Computed values

nitrogen substituting for oxygen near the interface of amorphous HfO₂ on amorphous In₂O₃, at a depth of 0.6 Å in amorphous In₂O₃ from interface 1 / r²SCAN (remark: one site in one model; shallow levels aren't counted; includes a wider rearrangement of the stack; a more oxidized form may be more stable) / stable charge state q for any EF in the a-In₂O₃ gap: 5 e